Calculated properties

formula; system; method; remark; result
aqueous cleavage of the B-O bond of [B(OH)F2-OSiH3]⁻ (a cluster model of borosilicate glass) by H3PO4; 3 further explicit waters, etchant at 1 mol/L, dissociative path; ωB97M-V/SMD//B3LYP-D4; this method missed its lab check; "complexation free energy at 25 °C (reactant complex minus separated reactants) 6.4 kJ/mol; Gibbs energy of the first transition state relative to the separated reactants (B-O breaks and H transfer, 25 °C) 58.4 kJ/mol; free-energy change at 25 °C from the separated reactants to the intermediate with the bond broken and the site left vacant 54.4 kJ/mol; G_rel of the product complex (25 °C, reference: infinitely separated reactants) 6.7 kJ/mol"
aqueous cleavage of the Ge-Ge bond of GeH3-GeH3 (a cluster model of germanium) by HF2⁻; 3 further explicit waters, etchant at 1 mol/L, direct path with no adduct; ωB97M-V/C-PCM//B3LYP-D4; this method missed its lab check; "complexation free energy at 25 °C (reactant complex minus separated reactants) 39.6 kJ/mol; G(intermediate) − G(separated reactants) at 25 °C (bond broken, new group on the center) 145.1 kJ/mol; G_rel of the product complex (25 °C, reference: infinitely separated reactants) 30.0 kJ/mol"